First-principles data

Crystal	Space group	System	Theory	Remark	Result
zinc-blende SiGe	F-43m	S dopant on a Si site (S_Si), ordered alloy, charge state +2	r2SCAN	such values missed their lab check; one k-point can split like atoms by about 0.3 eV	average change in germanium 2p binding energy from its perfect-crystal value for 4 atoms 2.5 Å from the defect center (initial-state approximation) 1.44 eV
diamond-cubic germanium	-	H-vacancy pair (H_i–V_Ge), experimental lattice constants, q = -1	r2SCAN	such values missed their lab check; the ground state's spin is unsure; one k-point can split like atoms by about 0.3 eV	defect-induced change in the 2p binding energy of one germanium atom 2.1 Å from the center of the defect (initial-state model, relative to the perfect crystal) -0.56 eV; defect-induced change in the 2p binding energy of one germanium atom 2.2 Å from the center of the defect (initial-state model, relative to the perfect crystal) -0.82 eV; average change in germanium 2p binding energy from its perfect-crystal value for 2 atoms 2.4 Å from the defect center (initial-state approximation) -0.06 eV; average change in germanium 2p binding energy from its perfect-crystal value for 2 atoms 3.6 Å from the defect center (initial-state approximation) -0.27 eV; defect-induced change in the 2p binding energy of one germanium atom 3.7 Å from the center of the defect (initial-state model, relative to the perfect crystal) -0.22 eV; average change in germanium 2p binding energy from its perfect-crystal value for 2 atoms 3.8 Å from the defect center (initial-state approximation) -0.02 eV
rutile germanium oxide	P42/mnm	vacancy-As pair (V_Ge–As_Ge), charge state -3	r2SCAN	such values missed their lab check	initial-state Ge 2p ΔBE referenced to the defect-free host (1 atom, distance to defect center 4.1 Å, algebraic minimum over 2 nonequivalent sites at that distance) -1.62 eV; initial-state Ge 2p core-level binding energy shift relative to the pristine crystal, averaged over 2 atoms at 4.1 Å from the defect center (higher value of 2 inequivalent site types at that distance) -1.14 eV; defect-induced change in the 2p binding energy of one germanium atom 4.4 Å from the center of the defect (initial-state model, relative to the perfect crystal) -0.47 eV